Simulation summary

| Crystal | Symmetry | Theory | Result |
|---|---|---|---|
| ClH2Y | R-3m, No. 166 | r2SCAN+rVV10 | electric field gradient V_zz at Y 3.91 ×10²¹ V/m²; asymmetry parameter η of the Y EFG tensor 0.00; electric field gradient V_zz at Cl 0.122 ×10²¹ V/m²; asymmetry parameter η of the Cl EFG tensor 0.00; magnitude of C_Q(Cl) 0.240 MHz; highest ν_NQR(Cl) 0.120 MHz |
| C26H16F8P2 | P-1, No. 2 | r2SCAN+rVV10 | electric field gradient V_zz at P -14.0 ×10²¹ V/m²; asymmetry parameter η of the P EFG tensor 0.19 |
| Mn3VI8 | R-3m | r2SCAN+U+rVV10 | electric field gradient V_zz at Mn 0.145 ×10²¹ V/m²; asymmetry parameter η of the Mn EFG tensor 0.61; magnitude of C_Q(Mn) 1.16 MHz; highest ν_NQR(Mn) 0.327 MHz; electric field gradient V_zz at V 0.138 ×10²¹ V/m²; asymmetry parameter η of the V EFG tensor 0.00 |
| Cl8In2RbTa | P2/m, No. 10 | r2SCAN+rVV10 | electric field gradient V_zz at Rb -2.79 ×10²¹ V/m²; asymmetry parameter η of the Rb EFG tensor 0.73; magnitude of C_Q(Rb) 9.01 MHz; highest ν_NQR(Rb) 4.89 MHz; electric field gradient V_zz at In 9.11 ×10²¹ V/m²; asymmetry parameter η of the In EFG tensor 0.87 |